Calculations on β-NiGa with DFT-r2SCAN yield a ρ_calc of 8.95 g/cc, a formation energy with respect to competing phases of 41 meV per atom, a crystal binding energy relative to isolated atoms of 4.11 eV atom⁻¹ and an electronic density of states at the Fermi level N(EF) of 0.40 per eV per atom.